Simulation summary

orthorhombic silicon monotelluride (SiTe) [Cmc21, orthorhombic]
functional: HSE06+D3
computed E_gap: 1.11 eV
measured: SiTe (amorphous): optical gap 1.24 eV (mobility edge to mobility edge transition, pump-probe reflectivity)

orthorhombic IrNiB [Fdd2, orthorhombic]
functional: r²SCAN
formation energy per atom: -0.22 eV/atom